Simulation summary

We ran PET-OMATPES, in a cluster expansion on structures that the potential relaxed and DFT didn't on Mn3Ni2PdAs3 [I-4m2] (pair: Ni Pd) and found that its order–disorder transition temperature from an MLIP-based cluster expansion is 260 K, its temperature for complete loss of chemical long-range order from an MLIP cluster expansion (CE) is 270 K, its antisite fraction at 1000 K from an MLIP-based cluster expansion is 66.7 % and its ordering energy from an MLIP-based cluster expansion is 5 meV/atom.
We ran PET-MAD, in a cluster expansion on structures that the potential relaxed and DFT didn't on YAuSn [R3m] (pair: Sn Y) (remark: or higher) and found that its order–disorder transition temperature from an MLIP-based cluster expansion is 4000 K and its temperature for complete loss of chemical long-range order from an MLIP cluster expansion (CE) is 4000 K.